Computed values

Task: estimate the vdW-DF2 result for TiTaNbRu3 [P4mm, tetragonal] (remark: doubtful: it includes the strain energy of another functional's geometry).
Answer: formation energy from the elements -0.39 eV/atom

Q: What does r²SCAN+SOC give for ordered Hf0.75Zr0.25MoSi [Pm, monoclinic] (remark: doubtful: it includes the strain energy of another functional's geometry)?
A: The formation energy from the elements is -0.75 eV/atom.

Q: What does PET-OMat-S (machine-learned potential) give for MgInBi [Pnma, orthorhombic]?
A: The formation energy from the elements is -0.10 eV/atom.

Task: estimate the DFT-LDA result for Sc4P3Se [Pm-3m, cubic].
Answer: formation energy from the elements -1.67 eV/atom